With r²SCAN+D3(BJ), we obtain for sulphur (P2$_1$/c) ((100) biaxial strain, ε$_∥$ = -3.6%, ε$_⊥$ = 0) (remark: doubtful) a strain energy per atom of 7.146 meV per atom. With MACE-MPA-0 (machine-learned potential), we obtain for niobium digermanide (I4/mmm) (biaxial ε$_∥$ = +0.75%, (001) plane) a strain energy per atom of 1.638 meV per atom and a mean in-plane normal stress in the tension-positive convention of 2.098 GPa. Calculations on Ba2AuN (Cmcm) (-1% biaxial strain in the (001) plane) with r²SCAN yield a strain energy per atom of 1.445 meV per atom and a mean in-plane normal stress in the tension-positive convention of -0.807 GPa. Calculations on CsKAu$_2$Cl$_8$ (C2) ([010]–[001] shear strain: +1.5%) with r²SCAN yield a strain energy per atom of 0.196 meV per atom and a tangential stress of 0.127 GPa. With r²SCAN, we obtain for MgHg$_3$S$_4$ (R3m) ((11$\bar{2}$0) biaxial strain, ε$_∥$ = +4.5%, ε$_⊥$ = 0) a strain energy per atom of 37.69 meV per atom and a mean in-plane normal stress in the tension-positive convention of 4.898 GPa. Calculations on Cd$_2$Zn$_3$STe$_4$ (R3m) ([1$\bar{1}$00]–[11$\bar{2}$0] shear strain: +2.25%) with Stillinger-Weber (force field) yield a strain energy per atom of 0.907 meV per atom and a tangential stress of 0.458 GPa. Calculations on LaAlS$_3$ (R$\bar{3}$c) (-1.5% uniaxial strain parallel to [1$\bar{1}$00]) with HSE06 yield a strain energy per atom of 0.529 meV per atom and an axial stress under uniaxial loading (tensile positive) of -0.882 GPa. With MACE-MPA-0 (machine-learned potential), we obtain for NpH2 (Fm-3m) (+2.4% biaxial strain in the (001) plane) (remark: not the ground state) a strain energy per atom of 2.098 meV per atom and a mean in-plane normal stress in the tension-positive convention of 1.281 GPa. With r²SCAN-L, we obtain for Mg$_2$Hg$_4$SSe$_5$ (P3m1) (biaxial ε$_∥$ = -3%, (0001) plane) a strain energy per atom of 11.49 meV per atom and a mean in-plane normal stress in the tension-positive convention of -2.175 GPa. With vdW-DF2, we obtain for Ba$_3$Mg$_2$Cu$_2$Bi$_4$ (P$\bar{3}$m1) ((0001) biaxial strain, ε$_∥$ = +2%, ε$_⊥$ = 0) a strain energy per atom of 6.457 meV per atom and a mean in-plane normal stress in the tension-positive convention of 1.468 GPa. Calculations on Fe$_4$NiGa$_2$ (R$\bar{3}$m) (biaxial ε$_∥$ = -1.5%, (0001) plane) with PET-OMat-S (machine-learned potential) yield a strain energy per atom of 5.921 meV per atom and a mean in-plane normal stress in the tension-positive convention of -5.392 GPa. Calculations on Y$_6$NiGe$_2$ (P$\bar{6}$2m) (biaxial ε$_∥$ = -2%, (10$\bar{1}$0) plane) with PET-OMAD-S (machine-learned potential) yield a strain energy per atom of 5.634 meV per atom and a mean in-plane normal stress in the tension-positive convention of -1.906 GPa. Calculations on CdHg4Se3STe (C2221) (-1% biaxial strain in the (010) plane) with r²SCAN yield a strain energy per atom of 0.749 meV per atom and a mean in-plane normal stress in the tension-positive convention of -0.401 GPa. Calculations on In$_2$Ga$_3$As$_5$ (Imm2) ((001) biaxial strain, ε$_∥$ = +3%, ε$_⊥$ = 0) with PBEsol yield a strain energy per atom of 17.66 meV per atom and a mean in-plane normal stress in the tension-positive convention of 3.655 GPa. Calculations on Hf$_8$NiPd (P4/mmm) (+2% uniaxial deformation along [110], cell otherwise fixed) with MACE-MPA-0 (machine-learned potential) yield a strain energy per atom of 3.977 meV per atom and an axial stress under uniaxial loading (tensile positive) of 3.139 GPa. Calculations on PtLi8 (I4/mmm) (-2.4% biaxial strain in the (001) plane) with PET-OMAD-S (machine-learned potential) yield a strain energy per atom of 2.370 meV per atom and a mean in-plane normal stress in the tension-positive convention of -0.936 GPa. With r²SCAN, we obtain for hcp Al (P63/mmc) (+1.6% uniaxial strain along [0001], other dimensions held) (remark: doubtful: the k-mesh, or the interpolation on it, may be too coarse) a strain energy per atom of 2.943 meV per atom and an axial stress under uniaxial loading (tensile positive) of 2.958 GPa. With r²SCAN, we obtain for W2Mo2CrC5 (Amm2) (-1.5% biaxial strain in the (001) plane) (remark: doubtful) a strain energy per atom of 11.95 meV per atom. With PBEsol, we obtain for WCo2Zn (P4/mmm) (-2.4% biaxial strain in the (001) plane) (remark: doubtful) a strain energy per atom of 13.83 meV per atom. Calculations on Cd$_4$Zn$_4$Se$_7$Te (Pmm2) ([001]–[100] shear strain: +1.5%) with PET-OMat-S (machine-learned potential) yield a strain energy per atom of 0.491 meV per atom and a tangential stress of 0.394 GPa. With EAM (force field), we obtain for Ta$_2$Ni$_3$ (P4/nmm) (biaxial ε$_∥$ = -0.5%, (001) plane) (remark: doubtful: it relaxed to a cell whose proportions differ from the given one's by over 8%) a strain energy per atom of 0.222 meV per atom and a mean in-plane normal stress in the tension-positive convention of -0.550 GPa. With rVV10, we obtain for C18H8N4O2 (C2/m) (+2% uniaxial strain along [100]) a strain energy per atom of 0.143 meV per atom and an axial stress under uniaxial loading (tensile positive) of 0.202 GPa. With r²SCAN, we obtain for CuAgGeS$_3$ (Cm) ((001) biaxial strain, ε$_∥$ = -2.25%, ε$_⊥$ = 0) a strain energy per atom of 10.49 meV per atom and a mean in-plane normal stress in the tension-positive convention of -3.698 GPa. With PBEsol, we obtain for Hf2Zr3N4 (P-3m1) (-1.5% biaxial strain in the (0001) plane) a strain energy per atom of 8.308 meV per atom and a mean in-plane normal stress in the tension-positive convention of -6.968 GPa. Calculations on brownmillerite-type Sr$_2$In$_2$O$_5$ (-1.5% uniaxial strain parallel to [010]) with r²SCAN yield a strain energy per atom of 1.477 meV per atom and an axial stress under uniaxial loading (tensile positive) of -1.883 GPa. With SevenNet-0 (machine-learned potential), we obtain for Cd2Hg2STe3 (P3m1) (-1% biaxial strain in the (0001) plane) a strain energy per atom of 1.073 meV per atom and a mean in-plane normal stress in the tension-positive convention of -0.496 GPa. With SevenNet-0 (machine-learned potential), we obtain for ErAl2 (Fd-3m) (+0.8% biaxial strain in the (001) plane) a strain energy per atom of 0.945 meV per atom and a mean in-plane normal stress in the tension-positive convention of 0.944 GPa. Calculations on double perovskite Ba$_2$YSbO$_6$ ([110]–[001] shear strain: +4.5%) with r²SCAN yield a strain energy per atom of 7.262 meV per atom and a tangential stress of 3.450 GPa. Calculations on WCo$_4$NiSi$_9$ (R3m) (-3.6% uniaxial strain parallel to [1$\bar{1}$00]) with MACE-MPA-0 (machine-learned potential) yield a strain energy per atom of 10.18 meV per atom and an axial stress under uniaxial loading (tensile positive) of -6.746 GPa. Calculations on SnSi$_4$Ge$_5$ (Imm2) ([100]–[001] shear strain: +6.75%) with r²SCAN yield a strain energy per atom of 21.89 meV per atom and a tangential stress of 4.557 GPa. Calculations on Ba2UP2O10 (C2/m) (+2.25% biaxial strain in the (100) plane) with PBEsol yield a strain energy per atom of 3.796 meV per atom and a mean in-plane normal stress in the tension-positive convention of 1.671 GPa. Calculations on InPd$_6$Te (P4/mmm) (-1% uniaxial strain parallel to [110]) with SevenNet-l3i5 (machine-learned potential) yield a strain energy per atom of 0.552 meV per atom and an axial stress under uniaxial loading (tensile positive) of -1.077 GPa.